Simulation summary

At the DFT (r2SCAN) level, La2RhAu3Ga4 in #115 shows a Re ε_r at 633 nm wavelength of -3.7 and an imaginary part of the dielectric constant at a wavelength of 633 nm of 18.

At the DFT (r2SCAN) level, Nb2Pd2Pt in #71 shows a Re ε_r at 633 nm wavelength of 0.34 and an imaginary part of the dielectric constant at a wavelength of 633 nm of 22.

At the DFT (r2SCAN) level, TaV5Ir2 in P-4m2 shows a Re ε_r at 633 nm wavelength of -4.4 and an imaginary part of the dielectric constant at a wavelength of 633 nm of 40.

According to DFT (r2SCAN), TbSnGe in #63 has a Re ε_r at 633 nm wavelength of -1.7 and an imaginary part of the dielectric constant at a wavelength of 633 nm of 18.